- Cu0.75Ag0.25CrSe2 in R3m, random alloy: HSE06 computed energy band gap 0.98 eV
- Zn0.75Fe0.25Cr2O4 in Fd-3m, randomly mixed alloy: HSE06 computed energy band gap 3.10 eV
- orthorhombic chromium(III) nitride (CrN) in Cmcm: r2SCAN computed energy band gap 1.25 eV
- Ca2Br3Cl in P-3m1: r2SCAN+rVV10 computed energy band gap 5.09 eV
- ZnSn0.75Ge0.25P2 in I-42d, randomly mixed alloy: HSE06 computed energy band gap 1.71 eV
- orthorhombic Ba3AlGe2 in Pnma: r2SCAN computed energy band gap 0.00 eV
- Mo(Se0.625S0.375)2 in P63/mmc, randomly mixed alloy: HSE06 computed energy band gap 1.43 eV
- Ba4Nb1.75Ta0.25O9 in P63/m, random alloy: HSE06 computed energy band gap 5.19 eV
- Sr1.1Ba1.9V2O8 in R-3m, randomly mixed alloy: HSE06 computed energy band gap 5.34 eV
- monoclinic P2Se in P21/m: r2SCAN+rVV10 computed energy band gap 0.31 eV
- tetragonal Fe7Zn in I4/mmm: r2SCAN computed energy band gap 0.00 eV
- LaV0.625Ti0.375O3 in P21/c, randomly mixed alloy: HSE06 computed energy band gap 1.07 eV
- Gd0.125Y0.875AlO3 in Pnma, randomly mixed alloy: HSE06 computed energy band gap 7.27 eV
- LaY0.25In0.75O3 in Pnma, randomly mixed alloy: HSE06 computed energy band gap 4.78 eV
- (Fe0.375Ga0.625)2O3 in R-3c, randomly mixed alloy: HSE06 computed energy band gap 3.54 eV
- CaNi0.25Fe0.75Si2O6 in C2/c, random alloy: HSE06 computed energy band gap 3.52 eV